{"compound": "low-density amorphous InGaZnO₄ (5.53 g/cm³)", "system": "Zn atom (bonded to 4 O; 3.76 Å from the defect) at interstitial H (charge +1; as a hydroxyl; nearest metals Ga at 2.4 Å, In at 2.7 Å, Ga at 2.8 Å, Zn at 2.9 Å and In at 3.5 Å)", "method": "HSE06 on r²SCAN geometries", "remark": "such values missed their lab check; a learned potential made the glass", "quadrupole coupling C_Q of ⁶⁷Zn [MHz]": -25.6}